Q: What does LAK on r2SCAN geometries give for a Zn atom (bonded to 5 O; 1.96 Å from the defect) at an O vacancy (charge +2; the missing O was bonded to 2 In, 1 Ga and 1 Zn; nearest metals Zn at 2.0 Å, In at 2.4 Å, Ga at 2.6 Å, In at 2.8 Å and Zn at 3.2 Å) in amorphous InGaZnO4 generated with a cooling rate of 3 K/ps (remark: such values missed their lab check; a learned potential made the glass)?
A: The quadrupole coupling C_Q of ⁶⁷Zn is 25.3 MHz.

Q: What does transition-state theory on r2SCAN+rVV10 give for the reaction Si-C + H2O → Si-OH + H-C of one molecule with one Si-C bond in hydrogenated amorphous silicon carbonitride (a-SiCN:H, 39 at.% H, Si36N22C28H54 cell) (attack at Si bearing 1 N and 3 C, at one 1.91 Å bond selected for a low-energy TS, leaving C attached to 4 Si with its other bonds at 99°, 102° and 108° to this one) (remark: not checked against measurements; the glass is a bond-switching model; other bonds change too; the highest of 3 saddles; rough, as the saddle's unstable mode wasn't resolved; no tunnelling or back reaction)?
A: The log10 of the prefactor in s⁻¹ (including the zero-point term, 25 °C) is 11.6, the log10 of the rate constant in s⁻¹ (once the molecule is beside the bond, 400 °C) is 3.4, the log10 of the rate per bond in s⁻¹ (in equilibrium with the gas at 1 bar, 400 °C) is -2.3, the log10 of the prefactor in s⁻¹ (including the zero-point term, 400 °C) is 11.4, the log10 of the rate constant in s⁻¹ (once the molecule is beside the bond, 900 °C) is 6.7 and the log10 of the rate per bond in s⁻¹ (in equilibrium with the gas at 1 bar, 900 °C) is 0.7.

Task: estimate the optB88-vdW//PBE0-D3(BJ) result for the gas-phase reaction Al(CH3CH(CH3)O)(N(CH3)2)2 → AlH(CH3CH(CH3)O)(N(CH3)2) + CH3NCH2 (remark: the same calculation in ωB97M-V missed its lab check on main-group barriers).
Answer: activation enthalpy at 298 K (one step) 154.9 kJ/mol

Task: estimate the ωB97M-V//r2SCAN+rVV10 result for the reaction AlCl* + F* + HCl(g) → AlCl2* + HF(g) at a top Al atom (originally bonded to 3 N and 3 F) on AlN(0001), with three F for every four top Al atoms (1.33 nm^2 surface supercell) (remark: not checked against measurements; the polar slab has an unscreened field).
Answer: reaction energy of the ligand's uptake -0.06 eV